Simulation summary

Within the study of a defect (r2SCAN+rVV10, along one configuration coordinate), a Na dopant on a Mg site in orthorhombic Cs2Mg3Te4 in Ibam is found to have a width of the defect's emission band at half its height, at 300 K of 0.47 eV and a defect's Huang-Rhys factor of 45.9.
Within HSE06+D3, tetragonal HgGaBS4 in I-4 is found to have a net moment of 0.0 μB/atom.
Zr12SnTa2W2O36 in C2 was studied in HSE, where its calculated band gap equals 2.8 eV.
Within r²SCAN, orthorhombic Ra2OsO6 in Pnnm is found to have an energy of formation of -2.1 eV/atom.
BeCN2 in I-4m2 was studied in r²SCAN, where its density equals 2.15 g/cm³, its energy above competing phases equals 57 meV/atom and its cohesive energy equals 5.78 eV/atom.
Within the study of doping limits (r2SCAN+rVV10, against HSE06's band edges), GeSi4 in P41212 is found to have a p-type doping limit above the valence-band top of -0.54 eV, a n-type doping limit below the conduction-band bottom of -0.83 eV and a higher doping limit of -0.54 eV.
tetragonal Zr2GeSiSe2 in P-4m2 was studied in r²SCAN, where its bulk modulus equals 106 GPa.
A (10-10) slab of hexagonal BaZnSiO4 in P6_3 was studied in r²SCAN, where its ionization energy equals 6.1 eV.